Simulation summary

We ran DFT-PBE on SiB₄N₅ (space group C2) and found that its formation energy is -1.12 eV/atom. We ran DFT-r2SCAN on MgCuAs (space group P4/nmm) and found that its formation energy is -0.31 eV/atom. We ran r2SCAN+rVV10 on CsRb4Cl5 (space group Pmmn) and found that its formation energy is -2.24 eV/atom. When BeB₂O₄ (space group Pmn2₁) is calculated with DFT-PBE, the formation energy is -2.40 eV/atom. We ran r2SCAN+rVV10 on Cs2PdICl5 (space group I4mm) and found that its formation energy is -1.42 eV/atom. We ran DFT-r2SCAN on black dioptase (CuSiO₃) and found that its formation energy is -2.07 eV/atom. We ran DFT-r2SCAN on Ti3P (space group Pm-3n) and found that its formation energy is -0.61 eV/atom. We ran r2SCAN+U on CuV₂O₆ (space group I4₁22) and found that its formation energy is -1.91 eV/atom. When Cr₆SiS (space group Pm3̄) is calculated with DFT-PBE, the formation energy is -0.14 eV/atom. We ran r2SCAN+rVV10 on KAu₂SbP₂ (space group C2/c) and found that its formation energy is -0.27 eV/atom. When Hf₃Fe₄Ge₄ (space group Immm) is calculated with DFT (LDA), the formation energy is -0.52 eV/atom. We ran r2SCAN+rVV10 on Li₂LaNi₂ (space group I4/mmm) and found that its formation energy is -0.02 eV/atom. We ran DFT-r2SCAN on ScCo₄Cu (space group F4̄3m) and found that its formation energy is -0.08 eV/atom. When MnF₃ (space group Fd3̄m) is calculated with DFT-PBE, the formation energy is -2.42 eV/atom. In the lab, MnF3 (C2/c) shows a formation enthalpy of -1071 kJ/mol (298.15 K). When Ba₂CdS₃ (space group Cmc2₁) is calculated with r2SCAN+rVV10, the formation energy is -1.87 eV/atom. When Cs2ZrF6 (space group P-3m1) is calculated with r2SCANh, the formation energy is -3.73 eV/atom.